First-principles data

- ordered AlTe0.5Se0.5 (space group Ima2, orthorhombic): GGA-PBEsol ρ 4.463 g/cm3, average nearest-neighbor distance 2.647 Å, a-axis lattice constant 6.257 Å, b 7.881 Å, length of lattice vector c 7.863 Å, Al-site bond distance averaged over the first neighbor shell 3.050 Å
- Y4CoNi3Ga8 (space group Cm, monoclinic): HSE06 hybrid DFT ΔEf -0.65 eV/atom
- InAlO3 (space group R3c, rhombohedral), -0.5% isotropic strain within the (0001) plane: GGA-PBEsol low-frequency dielectric constant 13.3
- LiNbRhAl (space group F-43m): HSE06 hybrid DFT computed Eg 0.61 eV
- SrIn6Zn4 (space group P-6m2, hexagonal): vdW-DF-C09 (remark: doubtful) N(E) within ~0.4 eV of EF 0.399 states/eV per atom
- Sr5CaO6 (space group C2/m, monoclinic): rigid-ion Morse (force field) G_VRH 44.45 GPa, modulus of elasticity (Hill average) 112.8 GPa, Poisson's ratio (Hill) 0.268, longitudinal wave velocity of the polycrystalline aggregate 5.386 km/s, polycrystalline transverse sound velocity 3.031 km/s, ΘD (elastic) 395.0 K
- In5Al3As4Sb4 (space group R3m, rhombohedral): HSE03 volume 29.6 Å^3/atom
- CeNF (space group R-3m): r2SCAN meta-GGA hole effective mass (harmonic mean over directions) 1.472 m₀